Simulation summary

[r2SCAN with HSE06 band edges] orthorhombic SbO(AsO4) [P2_12_12_1], O interstitial (remark: further charges may be stable): zero-phonon line energy E_ZPL for capture of a hole by the defect with charge +1 = 2.19 eV, reorganization energy for hole capture by the q = +1 defect = 1.36 eV, mean phonon energy Eph for capture of a hole by the +1 charge state = 80 meV, lower limit of the Huang-Rhys parameter for hole capture at q = +1 = 16.9, classical hole capture barrier from the configuration coordinate diagram (initial charge +1) = 0.13 eV, vertical emission energy for radiative hole capture by the +1 state = 0.83 eV
[r2SCAN] Cu2Ga2SeS3 [C2], (001) surface, ending in S over Ga, from the bulk band edges: electron affinity = 4.33 eV
[HSE06] tetragonal Zn2SnSiAs4 [I-4], (101)-oriented surface, Zn-terminated, with As beneath, from the bulk band edges: ionization energy = 5.22 eV
[r2SCAN] K2PdS2 [Immm], (011) surface, ending in K over S, from the bulk band edges: ionization energy = 3.47 eV